DFT results

[LDA] Al2NI in P-6m2: electronic density of states near the Fermi level (within about 0.2 eV) = 0.158 states/eV per atom
[PBE+D3(BJ)] Al2GaNSb2 in P3m1: electronic density of states near the Fermi level (within about 0.2 eV) = 0.265 states/eV per atom
[PBEsol] tungsten carbide (WC) in P6₃/mmc, at 10 GPa: electronic density of states near the Fermi level (within about 0.2 eV) = 0.269 states/eV per atom
[LDA] ruthenium bismuth oxide RuBiO₃ in Pm3̄m: electronic density of states near the Fermi level (within about 0.2 eV) = 0.835 states/eV per atom, spin polarisation of the electronic states near the Fermi level = -27.28 %, maximum site-projected spin moment = 0.440 Bohr magnetons
[r2SCAN] yttrium magnesium silicide YMg₃Si₂ in P6/mmm, at 1.5 GPa: electronic density of states near the Fermi level (within about 0.2 eV) = 0.416 states/eV per atom
[PBEsol] AgCuAl₃ intermetallic in P2/m, +1% uniaxial strain along [100]: electronic density of states near the Fermi level (within about 0.2 eV) = 0.271 states/eV per atom, energy relative to the unstrained structure = 0.648 meV atom⁻¹, σ (uniaxial, tension positive) = 1.244 GPa
[PBE+D3(BJ)] NbSbI in P3m1: electronic density of states near the Fermi level (within about 0.2 eV) = 0.871 states/eV per atom, average band velocity magnitude at EF = 3.411 10⁵ m/s
[PBEsol] AlAg intermetallic in P4/nmm, on the lattice of AlCu: electronic density of states near the Fermi level (within about 0.2 eV) = 0.191 states/eV per atom, average band velocity magnitude at EF = 9.909 10⁵ m/s